the reaction CH3C(CH2)OH* + O* → CH3C(CH)OH* + OH* on Ru(0001) / harmonic transition-state theory on r2SCAN+rVV10//rev-vdW-DF2 (remark: the same calculation in rev-vdW-DF2 missed its lab check on barriers) / log10 of the forward rate constant in s⁻¹ at 200 °C, per site at unit coverages -0.9 / log10 of the forward rate constant in s⁻¹ at 300 °C, per site at unit coverages 1.6 / log10 of the forward rate constant in s⁻¹ at 400 °C, per site at unit coverages 3.4 / log₁₀(k_−1/s⁻¹), reverse step, per site with θ = 1 for each reacting adsorbate, T = 300 °C 4.0
cyclo[CH$_2$CH$_2$CHCHCH]* → CpH* + H* on Mo(321) / harmonic transition-state theory on RPBE//rev-vdW-DF2 / base-10 logarithm of the forward reaction rate constant in s⁻¹ at 200 °C 8.8 / base-10 logarithm of the forward reaction rate constant in s⁻¹ at 300 °C 9.5 / base-10 logarithm of the forward reaction rate constant in s⁻¹ at 400 °C 10.0 / log₁₀(k_−1/s⁻¹), reverse step, per site with θ = 1 for each reacting adsorbate, T = 300 °C 6.0